Calculated properties

Crystal; Symmetry; System; Functional; Remark; Result; measured
Au2BaO4; I4_1/a; -; DFT (PBE); doubtful; formation energy per atom -1.09 eV atom⁻¹; -
ordered Sc0.5In0.5N; P2/m; -; DFT (r2SCAN); -; hole eff. mass (directional harmonic avg.) 0.620 m_0; -
TiGe2O6; C222; -; DFT (PBE); doubtful; hole eff. mass (directional harmonic avg.) 3.531 m_0; -
ordered AlP0.4As0.6; Cm; -; PET-OMAD-S (machine-learned potential); -; Debye temperature derived from elastic moduli 408.3 K; -
Pb3S2Se(100) surface; C2/m; 6.4-Å-thick slab; DFT (PBE); -; electron affinity 4.32 eV; -
MgCd2STe2; Imm2; Al substituting for Cd (next to 2 S and 2 Te), under +2% of biaxial strain in the (100) plane ({100} on the underlying tetragonal axes), 25% Al; DFT (PBE); -; "computed widest band gap in the vicinity of the Fermi level 0.327 eV; computed electronic gap between occupied and empty levels 0.000 eV"; -
WNbS3Se; P3m1; neutral sulfur vacancy (site 3 of 3), in-plane strain: +2% biaxial, plane: (0001), cell size: 24 atoms, μ_i = μ_i(pure element); PBE+D3(BJ); -; defect formation energy 4.10 eV; -
W2MoSi6; Immm; (001) surface, 19.4 Å film; DFT (LDA); -; WF 4.93 eV; -
CoFe; P21/m; -; DFT (PBEsol); -; "lattice parameter a 2.436 Å; lattice parameter b 3.960 Å; c-axis length 4.649 Å; calculated density 8.644 g/cc; mean nearest-neighbour distance 2.403 Å; cell angle beta (conventional cell) 100.5 deg"; CoFe (phase not stated): density = 8031 kg/m³
Ti2HfCN2; Imm2; (010) surface, 6.5 Å film; optB88-vdW; -; WF 3.28 eV; -
Sn5CdO6; Pmm2; -; PBE+D3(BJ); -; "lattice parameter a 3.848 Å; lattice parameter b 11.43 Å; c-axis length 4.672 Å; calculated density 6.481 g/cc; mean nearest-neighbour distance 2.195 Å; mean interlayer spacing ⟨d⟩ 4.672 Å"; -
B11 TiAg; P4/nmm; (100) surface, 8.6 Å film; DFT (PBEsol); -; computed bandgap energy 0.00 eV; -